orthorhombic BaSrCdAs2 [Cmc21]
functional: r2SCAN+D4
calculated band gap E_g: 1.00 eV

L10 CoPt [P4/mmm], Si substituting for Pt, 1 in 16
functional: DFT-PBEsol
energy of substitution: -0.77 eV

tetragonal PdNiAu6 [I4/mmm]
functional: SevenNet-l3i5 (machine-learned potential)
K_0: 133 GPa

monoclinic Mg2La3In4 [C2/m], (010) surface, 9.9 Å thick
functional: SG4
work function φ: 3.38 eV

monoclinic Ga4BNP4 [Cm]
functional: HSE03
calculated E_g (direct): 1.360 eV
reciprocal of the direction-averaged inverse hole effective mass: 0.259 m₀

LuCrO4 [I41/amd], (110) surface, 7.4 Å film
functional: DFT-PBEsol
magnetic moment per atom: 0.17 μB per atom

Y2Pt2Pd4B [I4/mmm]
functional: HISS
density of states within about 0.4 eV of the Fermi energy: 0.283 states/eV per atom

Zr4Sb2AsP [P-3m1], (11-20) surface, 9.6 Å film
functional: hybrid DFT (HSE06)
calculated band gap E_g: 0.00 eV

Mn2FeInN [P4/mmm], neutral Mn vacancy, 30-atom cell, from the pure elements
functional: MACE-MPA-0 (machine-learned potential)
ΔE_f: 0.75 eV

tetragonal Zr4RhGe [I422], (100) surface, 13.1 Å thick
functional: HISS+SOC
work function φ: 3.10 eV

germanium monoxide, nanosheet
functional: DFT (LDA)
electron affinity χ: 3.16 eV

hexagonal BaCdOSe [P63mc], In-on-Cd substitution, substituted fraction x = 1/8
functional: AM05
remark: doubtful: the moment doesn't fit the electron count, so bands are partly filled on this k-mesh
net spin magnetization integrated over the cell: 0.556 μB
largest atomic spin magnetic moment: 0.103 μB

6R-tantalum disulfide [R3m], Pb-on-Ta substitution (site 2 of 2), substituted fraction x = 1/8
functional: hybrid DFT (HSE06)
density of states within about 0.4 eV of the Fermi energy: 0.313 states/eV per atom

Zr3S5Te, Sb-on-S substitution (site 1 of 2) in a sheet, substituted fraction x = 1/20
functional: DFT (r2SCAN)
a: 6.487 angstrom
thickness between the outermost atoms: 3.854 angstrom
average distance from the impurity site to the 3 nearest atoms: 2.936 angstrom
relative variation of the area per atom: -0.018 %

cubic MgRuIrSn [F-43m], (110) surface, 4.4 Å thick
functional: DFT (r2SCAN)
work function φ: 3.83 eV

cubic YRhPdZn [F-43m]
functional: DFT (r2SCAN)
density of states within about 0.2 eV of the Fermi energy: 0.505 states/eV per atom
average band velocity magnitude at E_F: 4.413 10⁵ m/s